MoC (space group P-6m2) was studied in DFT (r2SCAN), where its lattice constant a equals 2.912 Å, its lattice constant c equals 2.817 Å and its formation energy (against diamond) equals -0.2 eV/atom. As measured, it has a = 2.898, c = 2.809 Å (γ, hexagonal, possibly oxygen-stabilised).

Within a collision-limit estimate on ωB97M-V//PBE0-D3(BJ), the gas-phase reaction MnCp(CO)2(NH3) → MnCp(CO)2 + NH3 (remark: not checked against measurements; unsure, as CCSD(T) disagrees; a ground state's spin is unsure) is found to have a log10 of an upper bound on the high-pressure rate constant in s⁻¹ (200 °C) of 8.2, a log10 of an upper bound on the high-pressure rate constant in s⁻¹ (300 °C) of 10.1 and a log10 of an upper bound on the high-pressure rate constant in s⁻¹ (400 °C) of 11.3.

the gas-phase dissociation W(NtBu)(NMe2)2⁻ → W(NtBu)(NMe2) + NMe2⁻ was studied in ωB97M-V//ωB97X-D3(BJ) (remark: not checked against measurements; a ground state's spin is unsure), where its dissociation energy at 0 K equals 3.91 eV.

Within RPBE on r2SCAN geometries, Mo_Au at the (111) intrinsic stacking fault in Au (space group Fm-3m) (remark: not checked against measurements) is found to have a segregation energy (on the site nearest the fault plane, negative if bound) of 0.077 eV and a segregation energy (on the lowest site near the fault, negative if bound) of 0.007 eV.

Within r2SCAN ΔSCF, an O atom (neighbours Ga at 1.87 Å (which has 5 O), In at 2.18 Å (5 O), In at 2.25 Å (6 O), In at 2.30 Å (5 O)) in amorphous phase of In-Ga-Zn-O with 3:1:1 cation stoichiometry (defect-free, quenched sample 3) (remark: not checked against measurements; a learned potential made the glass) is found to have a core-level O 1s binding-energy shift (relative to its element's mean in the defect-free film) of 0.37 eV.

Within DFT (PBEsol), the band of the symmetric B-H stretch of BH2 bonded to Ge and Si (one mode per cell) at the reacting site after the step BH3(g) + H* → BH2* + H2(g) (at a surface Ge atom next to Si) on hydrogen-covered 2×1 silicon (001) surface (2.4 nm² cell) (remark: not checked against measurements; the product may have lower forms) is found to have an infrared intensity (per cell, field normal to the surface) of 2.3 km/mol.

Within DD-r2SCAN, the point defect Na_{Ga} in monoclinic Ga2O3 (in its lowest form at each charge) (remark: the supercell may bias an open shell's anisotropy; not checked against measurements) is found to have a slope of the formation energy with tensile biaxial strain in the (001) plane (charge -1, Fermi level at the valence band top) of -175 meV/% and a slope of the formation energy with tensile strain under uniaxial stress along [100] (charge -1, Fermi level at the valence band top) of -40 meV/%.

the gas-phase dissociation pyrrolidine → NC4H8 + H was studied in PBE0-D3(BJ)//ωB97X-D3(BJ) (remark: not checked against measurements), where its bond dissociation energy at 0 K equals 3.67 eV.

the gas-phase dissociative electron attachment e⁻ + NHtBu → (CH3)2CNH + CH3⁻ (parent molecule: tert-butylaminyl radical) was studied in PBE0-D3(BJ)//ωB97X-D3(BJ) (remark: not checked against measurements), where its thermochemical threshold energy at 0 K equals 0.75 eV.

the Sc + Sb system (two neutral atoms in free space) (lowest electronic state found, head-on collision, by centre-of-mass energy) was studied in scalar-relativistic MP2 (remark: not checked against measurements), where its distance of closest approach (at 1 eV) equals 1.993 Å, its distance of closest approach (at 3 eV) equals 1.902 Å, its distance of closest approach (at 10 eV) equals 1.701 Å, its distance of closest approach (at 30 eV) equals 1.438 Å, its distance of closest approach (at 100 eV) equals 1.136 Å and its distance of closest approach (at 300 eV) equals 0.856 Å.

one copper atom replacing aluminum in the uppermost plane of the aluminum-terminated (001) face of theta-CuAl2 was studied in r2SCAN+rVV10 on rescaled rev-vdW-DF2 geometries (remark: the same calculation in rev-vdW-DF2 missed its lab check on pure metals), where its substitution energy (Cu taken from solid Cu, Al returned to solid Al) equals 0.33 eV and its segregation energy (from the like site 4.7 Å deep, negative if this site is favored) equals -0.01 eV.

An O atom (neighbours In at 2.08 Å (which has 6 O), In at 2.22 Å (6 O), Zn at 2.25 Å (5 O), In at 2.27 Å (6 O)) in amorphous In-Zn-O with In:Zn = 5:1 (defect-free, quenched sample 2) was studied in HSE06 ΔSCF on r2SCAN geometries (remark: not checked against measurements; a learned potential made the glass), where its core-level O 1s binding-energy shift (relative to its element's mean in the defect-free film) equals -0.41 eV.